First-principles data

- In₂AgY [I4/mmm]: DFT-r2SCAN interband ε2 (3 eV) 11, interband ε2 (5 eV) 6.3
- In₄PtPdBa₂ [Amm2]: DFT-r2SCAN states at the Fermi level per eV per atom of its element (Ba 5d) 0.36, states at the Fermi level per eV per atom of its element (Pd 4d) 0.15, states at the Fermi level per eV per atom of its element (Pt 5d) 0.20, states at the Fermi level per eV per atom of its element (In 5s) 0.054, states at the Fermi level per eV per atom of its element (In 5p) 0.44
- La6Se5 [C2/m]: r2SCAN+rVV10 interband ε2 (3 eV) 3.7, interband ε2 (5 eV) 5.5
- Ga₂Zn₄Mg₃ [C2/m]: DFT-r2SCAN volume 17.1 Å³/atom
- Ti3CO2 [Fddd]: DFT-r2SCAN states at the Fermi level per eV per atom of its element (Ti 3d) 0.70, states at the Fermi level per eV per atom of its element (C 2p) 0.061, states at the Fermi level per eV per atom of its element (O 2p) 0.083
- RuHoB₄ [Pbam]: DFT-r2SCAN elastic constant (C44) 178 GPa, elastic constant (C55) 186 GPa, elastic constant (C66) 229 GPa
- CaAg5 [F-43m]: DFT-r2SCAN nearest neighbours (Ag–Ag) 2.76 Å, nearest neighbours (Ca–Ag) 3.24 Å
- ordered PtTe₁.₅Se₀.₅ [C2/m]: r2SCAN+rVV10 (remark: metallic, and in good metals electrons carry most of the heat) bulk over shear modulus 1.66, longitudinal sound speed 3.20 km/s, transverse sound speed 1.85 km/s, mean sound speed 2.05 km/s, Debye temperature 212 K, minimum lattice thermal conductivity 0.46 W/(m K)
- IrLa₆Te₅ [C2/m]: r2SCAN+rVV10 nearest neighbours (La–Ir) 2.91 Å, nearest neighbours (La–Te) 3.23 Å
- Sn₂ZnBeAs₄ [I4̄2m]: DFT-r2SCAN hole mass (in the ab plane) 0.30 m_e, hole mass (along c) 0.35 m_e
- AlGaTh [P6̄m2]: DFT-r2SCAN width of hyperbolic range 0.00 eV, mean interband ε2 from 800 to 2500 nm 40
- ScAl(BO3)2 [R-3]: GW (G0W0 from r2SCAN) computed band gap 7.96 eV